First-principles data

At the DFT-LDA level, BaTiO3 perovskite with 1 Ba on Ti sites and 1 oxygen vacancy per 8 f.u. (lowest-energy ordering found, stress-free Cm structure, pseudocubic setting with a ≤ b ≤ c, clamped single-domain response at 0 K) (remark: the same calculation in r2SCAN+rVV10 missed its lab check; the field probably drives it into or near another form; the cell is polar, so this may be a frozen ferroelectric's response; its symmetry isn't settled) shows a permittivity between fields of ±1 MV/cm (along b) of 108, a polarization induced by 1 MV/cm (along b, in the stiffer sense) of 6.04 μC/cm², an energy density stored at 1 MV/cm (along b, in the stiffer sense) of 2.69 J/cm³, a polarization induced by 1 MV/cm (along b, in the softer sense) of 12.85 μC/cm² and an energy density stored at 1 MV/cm (along b, in the softer sense) of 7.97 J/cm³. According to LAK + Boltzmann transport with a constant mean free path, antiperovskite La3PbC (r2SCAN-optimized geometry) (remark: not checked against measurements) has a transverse orbital magnetoresistance Δρ/ρ (averaged over three axes, with field times mean free path at 100 T nm) of 0.97 %, a transverse orbital magnetoresistance Δρ/ρ (averaged over three axes, with field times mean free path at 1000 T nm) of 20 %, a longitudinal orbital magnetoresistance Δρ/ρ (averaged over three axes, with field times mean free path at 100 T nm) of 0.23 % and a longitudinal orbital magnetoresistance Δρ/ρ (averaged over three axes, with field times mean free path at 1000 T nm) of 2.5 %. According to r²SCAN+rVV10 on r²SCAN geometries, an extra In atom in organosilicate glass (SiCOH) with two methyl groups to three Si (Fermi level at mid-gap) (remark: not checked against measurements; the glass is a bond-switching model) has a most stable charge state of 1 e. At the r²SCAN-D4/SMD//B3LYP-D4 with no outer waters and a literature proton hydration energy level, [NbO(H3SiO4)(OH)2(H2O)2] = [NbO(H3SiO4)(OH)3(H2O)]⁻ + H⁺ in aqueous solution (ligand, in any protonation state: silicate) (remark: the same calculation in ωB97M-V/SMD missed its lab check; the method's mean absolute error on like measurements is 4.0 log units) shows a pKa at 25 °C of 5.9.